Computed values

| Crystal | Symmetry | Case | Theory | Remark | Result |
|---|---|---|---|---|---|
| (11$\bar{2}$0)-oriented OsMo surface | No. 187 | 8.3 Å slab | GGA-PBEsol | - | density of states within about 0.2 eV of the Fermi energy 0.835 states/eV per atom |
| NbTiN$_2$ | No. 156 | - | GGA-PBE | - | density of states within about 0.2 eV of the Fermi energy 0.705 states/eV per atom; mean magnitude of the group velocity on the Fermi surface 2.835 10⁵ m/s |
| ordered PtGe$_{0.5}$Si$_{0.5}$ | No. 31 | - | GGA-PBEsol | - | density of states within about 0.2 eV of the Fermi energy 0.233 states/eV per atom |
| Ta2Nb3CN4 | I4/mmm | (110) surface, 4.4 Å film | GGA-PBEsol | - | density of states within about 0.2 eV of the Fermi energy 0.563 states/eV per atom |
| CuIr | No. 166 | - | GGA-PBEsol | - | density of states within about 0.2 eV of the Fermi energy 1.157 states/eV per atom; mean magnitude of the group velocity on the Fermi surface 3.725 10⁵ m/s |
| (110)-oriented AlGaAu surface | No. 216 | 4.3 Å slab | GGA-PBE | - | density of states within about 0.2 eV of the Fermi energy 0.514 states/eV per atom |
| (001)-oriented B33 NiZr surface | No. 63 | 6.1 Å slab | GGA-PBE | - | density of states within about 0.2 eV of the Fermi energy 1.113 states/eV per atom |
| (11$\bar{2}$0)-oriented WHfN$_2$ surface | No. 187 | 5.9 Å slab | GGA-PBE | - | density of states within about 0.2 eV of the Fermi energy 0.637 states/eV per atom |
| (001)-oriented MoTi$_2$Si$_6$ surface | No. 21 | 19.4 Å slab | GGA-PBEsol | - | density of states within about 0.2 eV of the Fermi energy 0.516 states/eV per atom |
| FeNi$_3$ | - | (111)-oriented slab, ca. 10 Å thick, outermost nickel exchanged for cobalt | GGA-PBE | - | density of states within about 0.2 eV of the Fermi energy 0.981 states/eV per atom; largest atomic spin magnetic moment 2.904 μ_B |
| ScVSn2 | Pmn21 | - | LDA | - | density of states within about 0.2 eV of the Fermi energy 0.791 states/eV per atom; DOS spin polarization near E$_F$ 22.84 %; largest atomic spin magnetic moment 1.461 μ_B |
| Lu | P63/mmc | - | r²SCAN | - | density of states within about 0.2 eV of the Fermi energy 1.662 states/eV per atom; mean magnitude of the group velocity on the Fermi surface 3.054 10⁵ m/s |
| Tl$_3$Th | No. 221 | - | r2SCAN+SOC | doubtful | density of states within about 0.2 eV of the Fermi energy 0.731 states/eV per atom; mean magnitude of the group velocity on the Fermi surface 4.640 10⁵ m/s |
| TiNbGe2Si2 | C2 | - | r²SCAN | - | density of states within about 0.2 eV of the Fermi energy 0.263 states/eV per atom |
| In2GaTe3 | Immm | - | GGA-PBE | - | density of states within about 0.2 eV of the Fermi energy 0.443 states/eV per atom |
| (110)-oriented Pd$_2$LiSb surface | No. 225 | 11.3 Å slab | GGA-PBE | - | density of states within about 0.2 eV of the Fermi energy 0.424 states/eV per atom |